Simulation summary

Cl on O's site next to interstitial H in α-Al2O3 in R-3c (charge +2) was studied in r²SCAN (remark: such values missed their lab check, which had only other elements), where its initial-state Al 2p binding-energy shift from the perfect crystal (one atom 1.6 Å from the defect's centre) equals 1.20 eV, its initial-state Al 2p binding-energy shift from the perfect crystal (one atom 2.6 Å from the defect's centre) equals 0.97 eV, its initial-state Al 2p binding-energy shift from the perfect crystal (one atom 2.7 Å from the defect's centre) equals 0.68 eV, its initial-state Al 2p binding-energy shift from the perfect crystal (one atom 3.0 Å from the defect's centre) equals 0.74 eV, its initial-state Al 2p binding-energy shift from the perfect crystal (one atom 3.5 Å from the defect's centre) equals 0.63 eV and its initial-state Al 2p binding-energy shift from the perfect crystal (one atom 3.6 Å from the defect's centre) equals 0.51 eV.